Q: What does vdW-DF-cx give for NbSSe (R3m) (remark: doubtful: it includes the strain energy of another functional's geometry)?
A: The enthalpy of formation is -1.06 eV atom⁻¹.

Task: estimate the revPBE result for Zr2TaTiSi8 (Cm) (remark: doubtful: it includes the strain energy of another functional's geometry).
Answer: enthalpy of formation -0.51 eV atom⁻¹

Q: What does GGA-PBE give for NaLiCu2Se2 (P4mm)?
A: The enthalpy of formation is -0.62 eV atom⁻¹.

Q: What does PET-OMAD-S (machine-learned potential) give for Si3C2Ge (I-4m2)?
A: The enthalpy of formation is 0.11 eV atom⁻¹.

Q: What does PBEsol+D3(BJ) give for HgZnF4 (Cmmm)?
A: The enthalpy of formation is -1.94 eV atom⁻¹.

Task: estimate the GGA-PBEsol result for indium gallium zinc oxide (R3m) (remark: doubtful: it includes the strain energy of another functional's geometry).
Answer: enthalpy of formation -1.73 eV atom⁻¹

Q: What does DFT-LDA give for a nanosheet of WMoS2Se2 (Pm) (1 layer) (remark: doubtful: it includes the strain energy of another functional's geometry)?
A: The enthalpy of formation is -0.80 eV atom⁻¹.

Q: What does LAK give for MgHg2Te3 (I-4m2) (remark: doubtful: it includes the strain energy of another functional's geometry)?
A: The enthalpy of formation is -0.32 eV atom⁻¹.